DFT results

Task: estimate the PET-OMat-S (machine-learned potential) result for Ta2W2Cu (space group I4/mmm).
Answer: G_VRH 71.51 GPa, VRH-averaged elastic modulus E 193.8 GPa, C11 309.5 GPa, C12 195.2 GPa, C13 188.0 GPa and C33 260.6 GPa

Q: What does MACE-MPA-0 (machine-learned potential) give for Ga5Al3N7P (space group P3m1)?
A: The G_VRH is 77.06 GPa, the VRH-averaged elastic modulus E is 194.7 GPa, the C11 is 248.4 GPa, the C12 is 84.60 GPa, the C13 is 71.83 GPa and the C33 is 282.0 GPa.

Q: What does GGA-PBEsol give for Ca3S2BrCl (space group Cm)?
A: The G_VRH is 19.11 GPa, the VRH-averaged elastic modulus E is 47.92 GPa, the polycrystalline Poisson's ratio ν (Hill average) is 0.253, the longitudinal sound velocity vl (polycrystalline) is 4.655 km/s and the transverse wave speed cT in a polycrystalline solid is 2.675 km/s.

Task: estimate the SevenNet-l3i5 (machine-learned potential) result for PtAgCu (space group P3m1).
Answer: G_VRH 45.71 GPa, VRH-averaged elastic modulus E 126.0 GPa, C11 282.2 GPa, C12 157.1 GPa, C13 109.9 GPa and C33 245.8 GPa

Q: What does PET-OMAD-S (machine-learned potential) give for ordered MgS0.5Se0.5 (space group I-42d)?
A: The G_VRH is 14.23 GPa, the VRH-averaged elastic modulus E is 38.98 GPa, the C11 is 60.71 GPa, the C12 is 44.78 GPa, the C13 is 44.63 GPa and the C33 is 59.81 GPa.

Q: What does PET-OMAD-S (machine-learned potential) give for Ga5Sn (space group Cmmm)?
A: The G_VRH is 3.90 GPa, the VRH-averaged elastic modulus E is 11.41 GPa, the polycrystalline Poisson's ratio ν (Hill average) is 0.464, the longitudinal sound velocity vl (polycrystalline) is 2.931 km/s, the transverse wave speed cT in a polycrystalline solid is 0.764 km/s and the elastic Debye temperature θD is 96.67 K.

Q: What does GGA-PBEsol give for ordered Cs0.5Rb0.5ZnBi (space group P-3m1)?
A: The G_VRH is 13.76 GPa, the VRH-averaged elastic modulus E is 34.37 GPa, the C11 is 58.58 GPa, the C12 is 25.13 GPa, the C13 is 6.99 GPa and the C33 is 29.41 GPa.

Q: What does GGA-PBEsol give for NaLiCdO2 (space group C2/m)?
A: The G_VRH is 22.22 GPa, the VRH-averaged elastic modulus E is 58.68 GPa, the polycrystalline Poisson's ratio ν (Hill average) is 0.320, the longitudinal sound velocity vl (polycrystalline) is 4.334 km/s and the transverse wave speed cT in a polycrystalline solid is 2.229 km/s.

Task: estimate the PET-OMAD-S+D3(BJ) (machine-learned potential) result for ordered WSe0.25S0.75Te (space group Cm).
Answer: G_VRH 42.89 GPa, VRH-averaged elastic modulus E 106.4 GPa, highest Γ-point phonon frequency of the simulation cell 388.7 cm^-1, enthalpy of mixing ΔH_mix from the Pm end members WSeTe and WSTe 2.796 meV/atom and polycrystalline Poisson's ratio ν (Hill average) 0.240

Q: What does PET-OMAD-S (machine-learned potential) give for Sr2SH2 (space group P-3m1)?
A: The G_VRH is 26.63 GPa, the VRH-averaged elastic modulus E is 65.57 GPa, the C11 is 74.00 GPa, the C12 is 20.83 GPa, the C13 is 25.35 GPa and the C33 is 75.20 GPa.

Task: estimate the PET-OMat-S (machine-learned potential) result for Ta6Ag3Au (space group Amm2).
Answer: G_VRH 59.67 GPa, VRH-averaged elastic modulus E 159.5 GPa, highest Γ-point phonon frequency of the simulation cell 175.5 cm^-1, enthalpy of mixing ΔH_mix from the I4/mmm end members Ta3Au2 and Ta3Ag2 -2.570 meV/atom, polycrystalline Poisson's ratio ν (Hill average) 0.336 and longitudinal sound velocity vl (polycrystalline) 4.026 km/s

Task: estimate the PET-OMAD-S (machine-learned potential) result for KYTe2 (space group R-3m).
Answer: G_VRH 17.87 GPa, VRH-averaged elastic modulus E 44.48 GPa, highest Γ-point phonon frequency of the simulation cell 182.6 cm^-1, polycrystalline Poisson's ratio ν (Hill average) 0.244, longitudinal sound velocity vl (polycrystalline) 3.369 km/s and transverse wave speed cT in a polycrystalline solid 1.959 km/s

Q: What does GGA-PBEsol give for K2TlInBr4 (space group P2/m)?
A: The G_VRH is 7.34 GPa, the VRH-averaged elastic modulus E is 19.39 GPa, the polycrystalline Poisson's ratio ν (Hill average) is 0.320, the longitudinal sound velocity vl (polycrystalline) is 2.564 km/s and the transverse wave speed cT in a polycrystalline solid is 1.318 km/s.

Task: estimate the GGA-PBEsol result for Cd7STe6 (space group R-3m).
Answer: G_VRH 23.19 GPa, VRH-averaged elastic modulus E 61.54 GPa, C11 86.76 GPa, C12 44.04 GPa, C13 46.63 GPa and C33 84.81 GPa

Q: What does PET-MAD-S 1.6 (machine-learned potential) give for Ca2PdIn (space group P4/mmm)?
A: The G_VRH is 22.22 GPa, the VRH-averaged elastic modulus E is 57.63 GPa, the C11 is 71.46 GPa, the C12 is 31.93 GPa, the C13 is 40.38 GPa and the C33 is 57.68 GPa.

Task: estimate the SevenNet-l3i5+D3(BJ) (machine-learned potential) result for Sb2SnSe5 (space group P1).
Answer: G_VRH 5.20 GPa, VRH-averaged elastic modulus E 13.77 GPa, polycrystalline Poisson's ratio ν (Hill average) 0.323, longitudinal sound velocity vl (polycrystalline) 1.991 km/s, transverse wave speed cT in a polycrystalline solid 1.018 km/s and elastic Debye temperature θD 107.7 K

Q: What does MACE-MPA-0 (machine-learned potential) give for Ni3PdZn8 (space group Pm-3m)?
A: The G_VRH is 12.63 GPa, the VRH-averaged elastic modulus E is 36.05 GPa, the C11 is 98.29 GPa, the C12 is 74.74 GPa, the C44 is 13.24 GPa and the polycrystalline Poisson's ratio ν (Hill average) is 0.427.

Q: What does PET-MAD-S 1.6 (machine-learned potential) give for SnGe9Si2 (space group P3m1)?
A: The G_VRH is 38.06 GPa, the VRH-averaged elastic modulus E is 95.01 GPa, the C11 is 116.1 GPa, the C12 is 40.84 GPa, the C13 is 27.21 GPa and the C33 is 143.8 GPa.

Q: What does PET-OMAD-S (machine-learned potential) give for CuAlSTe (space group I2_12_12_1)?
A: The G_VRH is 28.10 GPa, the VRH-averaged elastic modulus E is 74.04 GPa, the polycrystalline Poisson's ratio ν (Hill average) is 0.317, the longitudinal sound velocity vl (polycrystalline) is 4.732 km/s, the transverse wave speed cT in a polycrystalline solid is 2.448 km/s and the elastic Debye temperature θD is 290.5 K.

Q: What does PET-MAD-S 1.6 (machine-learned potential) give for Ba2Cd2Au4ZnCu (space group C222)?
A: The G_VRH is 14.50 GPa, the VRH-averaged elastic modulus E is 40.26 GPa, the polycrystalline Poisson's ratio ν (Hill average) is 0.389, the longitudinal sound velocity vl (polycrystalline) is 2.852 km/s, the transverse wave speed cT in a polycrystalline solid is 1.217 km/s and the elastic Debye temperature θD is 141.9 K.

Task: estimate the PET-OMAD-S (machine-learned potential) result for LiAg2Al3Te6 (space group P31m).
Answer: G_VRH 13.33 GPa, VRH-averaged elastic modulus E 36.58 GPa, highest Γ-point phonon frequency of the simulation cell 336.3 cm^-1, enthalpy of mixing ΔH_mix from the P3m1 end members AgAlTe2 and LiAlTe2 -1.246 meV/atom, polycrystalline Poisson's ratio ν (Hill average) 0.372 and longitudinal sound velocity vl (polycrystalline) 3.405 km/s

Q: What does PET-OMat-S (machine-learned potential) give for Y2AgSn (space group Fm-3m)?
A: The G_VRH is 19.47 GPa, the VRH-averaged elastic modulus E is 52.95 GPa, the C11 is 71.14 GPa, the C12 is 58.76 GPa, the C44 is 39.87 GPa and the polycrystalline Poisson's ratio ν (Hill average) is 0.360.

Q: What does MACE-MPA-0 (machine-learned potential) give for LaEr2Al (space group P4/mmm)?
A: The G_VRH is 30.48 GPa, the VRH-averaged elastic modulus E is 76.01 GPa, the C11 is 89.40 GPa, the C12 is 28.69 GPa, the C13 is 38.89 GPa and the C33 is 62.01 GPa.

Q: What does PET-OMat-S (machine-learned potential) give for CaZn3Ge (space group P4mm)?
A: The G_VRH is 35.83 GPa, the VRH-averaged elastic modulus E is 89.08 GPa, the C11 is 103.1 GPa, the C12 is 28.71 GPa, the C13 is 35.10 GPa and the C33 is 118.4 GPa.

Q: What does GGA-PBEsol give for BaSe (space group P6_3/mmc)?
A: The G_VRH is 20.32 GPa, the VRH-averaged elastic modulus E is 51.90 GPa, the C11 is 57.70 GPa, the C12 is 29.00 GPa and the C13 is 22.54 GPa.

Q: What does MACE-MPA-0 (machine-learned potential) give for ordered Rb0.5Na0.5MgAs (space group P4mm)?
A: The G_VRH is 7.91 GPa, the VRH-averaged elastic modulus E is 21.11 GPa, the C11 is 62.51 GPa, the C12 is 10.10 GPa, the C13 is 11.08 GPa and the C33 is 22.27 GPa.

Q: What does SevenNet-0 (machine-learned potential) give for AcAg2BSeS3 (space group P1)?
A: The G_VRH is 18.81 GPa, the VRH-averaged elastic modulus E is 50.64 GPa, the highest Γ-point phonon frequency of the simulation cell is 543.0 cm^-1, the enthalpy of mixing ΔH_mix from the I222 end members AcAg2BS4 and AcAg2BSe4 is 1.629 meV/atom, the polycrystalline Poisson's ratio ν (Hill average) is 0.346 and the longitudinal sound velocity vl (polycrystalline) is 3.590 km/s.

Q: What does PET-OMat-S (machine-learned potential) give for MgTiAgIn (space group P4mm)?
A: The G_VRH is 35.67 GPa, the VRH-averaged elastic modulus E is 91.59 GPa, the C11 is 107.0 GPa, the C12 is 47.88 GPa, the C13 is 56.80 GPa and the C33 is 98.90 GPa.

Q: What does GGA-PBEsol give for Hg2Cd4S3Se3 (space group P3m1)?
A: The G_VRH is 15.51 GPa, the VRH-averaged elastic modulus E is 42.58 GPa, the C11 is 78.11 GPa, the C12 is 48.80 GPa, the C13 is 39.70 GPa and the C33 is 87.12 GPa.

Task: estimate the PET-OMat-S (machine-learned potential) result for ZnTlAsSe (space group R3m).
Answer: G_VRH 20.48 GPa, VRH-averaged elastic modulus E 53.19 GPa, C11 76.91 GPa, C12 31.51 GPa, C13 24.24 GPa and C33 82.77 GPa

Q: What does MACE-MPA-0 (machine-learned potential) give for CaScSe2 (space group P4/mmm)?
A: The G_VRH is 38.07 GPa, the VRH-averaged elastic modulus E is 94.03 GPa, the C11 is 106.5 GPa, the C12 is 54.22 GPa, the C13 is 18.86 GPa and the C33 is 135.8 GPa.

Task: estimate the PET-OMAD-S (machine-learned potential) result for ordered Nb0.5Ta0.5Mo2 (space group Cmm2).
Answer: G_VRH 74.13 GPa, VRH-averaged elastic modulus E 200.5 GPa, polycrystalline Poisson's ratio ν (Hill average) 0.352, longitudinal sound velocity vl (polycrystalline) 5.345 km/s, transverse wave speed cT in a polycrystalline solid 2.552 km/s and elastic Debye temperature θD 339.2 K